Computed values

PBEsol+SOC predicts that CdZnTe2 (P3m1) (remark: doubtful: it includes the strain energy of another functional's geometry) has a formation energy from the elements of -0.4 eV/atom. rev-vdW-DF2 gives orthorhombic Nb8Ga (Fmmm) (remark: doubtful: it includes the strain energy of another functional's geometry) a formation energy from the elements of 0.0 eV/atom. LDA gives rhombohedral SiGe8C (R3m) a formation energy from the elements of 0.3 eV/atom. vdW-DF2 gives orthorhombic CdSnS3 (Pnma) a formation energy from the elements of -0.4 eV/atom.